Simulation summary

Formula; Theory; Remark; log10 of the doping limit per cubic centimeter
germanium-doped BAs with a dopant concentration of 10^19.75 cm⁻³, grown at 800 °C and anion share 1; our DFT code (r²SCAN); in holes, at the solubility limit; 18.12
BP, doped with 10^18.5 cm⁻³ Be, grown at 1100 °C with anion share 0.3; VASP (PBEsol); in holes, at the solubility limit; 19.78
germanium (dopant: gallium, concentration: 10^20.05 atoms/cm³, growth temperature: 900 °C); VASP (PBEsol with hybrid band edges); in holes, at the solubility limit; 20.67
crystal of GaSb with zinc doping of 10^19.95 per cm³, thermally annealed at 500 °C following 700 °C growth at anion share 0.75 under hydrogen at 10^−3 bar; HSE (33% exact exchange) defect energies in mass action; in holes, at the solubility limit; 20.53